Crystal & Method & Remark & Result \\
\hline
Al(C5H5)(N(CH$_3$)$_2$)2* decomposition to Al(N(CH$_3$)$_2$)2* and C5H5* on the Al/Ni-terminated NiAl(110) slab & harmonic transition-state theory on RPBE//rev-vdW-DF2 & - & log10 of the forward rate constant in s⁻¹ (200 °C) 6.2; log10 of the forward rate constant in s⁻¹ (300 °C) 7.5; log10 of the forward rate constant in s⁻¹ (400 °C) 8.4; log10 of the backward rate constant in s⁻¹ (300 °C, per site at unit coverages) 6.4; log10 of the reaction probability per collision from the gas (300 °C) -10.9 \\
step with initial state cyclo[CCHCHCHCH]* and final state CHCHCHCHC* on Ir (211) & harmonic transition-state theory on r²SCAN+rVV10//rev-vdW-DF2 & the same calculation in rev-vdW-DF2 missed its lab check on barriers & log10 of the forward rate constant in s⁻¹ (200 °C) 2.0; log10 of the forward rate constant in s⁻¹ (300 °C) 4.0; log10 of the forward rate constant in s⁻¹ (400 °C) 5.3; log10 of the backward rate constant in s⁻¹ (300 °C) 2.4 \\